Calculated properties

formula; space group; case; lab value; functional; remark; result
Ti2Sn3S5Se5; P3m1, no. 156; +3% biaxial strain in the (0001) plane, other dimensions held; -; PBE+D3(BJ); -; "strain energy 17.18 meV atom⁻¹; average in-plane stress (tensile positive) 3.951 GPa"
ZrNbTi2Ge2Si6; C2, no. 5; -; -; DFT-r2SCAN; -; "density 5.397 g/cm3; average nearest-neighbor distance 2.577 Å; lattice parameter a 8.724 Å; b 8.489 Å; lattice parameter c 4.933 Å; angle β between the conventional lattice vectors a and c 90.09 °"
KBiHf2Se6; P4/mmm, no. 123; -; -; DFT-r2SCAN; doubtful; average DOS within approximately ±0.2 eV of the Fermi level 0.050 states/eV per atom
NbZr3O8; Pmm2, no. 25; -; -; SevenNet-0 (machine-learned potential); -; average volume per atom 11.6 Å3/atom
Ge3Si3N8; Pm, no. 6; +0.8% biaxial strain in the (001) plane; -; DFT-r2SCAN; -; "lattice parameter a 7.872 Å; b 3.017 Å; lattice parameter c 7.821 Å; density 4.286 g/cm3; average nearest-neighbor distance 1.770 Å; shortest Ge–neighbor distance in the first coordination shell 1.805 Å"
ScGaAl2N4; Pm, no. 6; +1.6% biaxial strain in the (001) plane; -; DFT-PBE; -; average volume per atom 12.1 Å3/atom
half-Heusler GdNiSb; -; -; -; DFT-PBEsol; -; net magnetization 2.33 μ_B/atom
rock-salt ScSb; Fm-3m; -; bulk modulus = 58 GPa; DFT-PBE; -; B0 66 GPa